{"compound": "4H-SiC", "space_group": "P63mc", "system": "C on Si's site next to Sc on Si's site, 4H polytype, charge 0, spin 1/2, on the hexagonal site of Si and the quasi-cubic site of Si, about Cs symmetry, nucleus: Sc with 4 C at 2.10 to 2.23 Å, part of the defect, 3.0 Å from the atom with the most spin", "method": "HSE06", "remark": "transition-metal guests' couplings missed their lab check", "weakest principal component of the scandium-45 hyperfine interaction [MHz]": 0.49, "middle-magnitude principal ⁴⁵Sc HFCC [MHz]": 2.40, "⁴⁵Sc A-tensor principal component of largest magnitude [MHz]": 6.09, "⁴⁵Sc hyperfine A_iso (core-polarization term) [MHz]": -0.80}
{"compound": "wurtzite AlN", "space_group": "P63mc", "system": "Ca on Al's site next to Sc on Al's site, charge 0, spin 1/2, about C1 symmetry, nucleus: Sc with 5 N at 2.01 to 2.88 Å, part of the defect, 4.0 Å from the atom with the most spin", "method": "HSE06", "remark": "transition-metal guests' couplings missed their lab check", "weakest principal component of the scandium-45 hyperfine interaction [MHz]": -0.02, "middle-magnitude principal ⁴⁵Sc HFCC [MHz]": -0.76, "⁴⁵Sc A-tensor principal component of largest magnitude [MHz]": -0.97, "⁴⁵Sc hyperfine A_iso (core-polarization term) [MHz]": -0.07}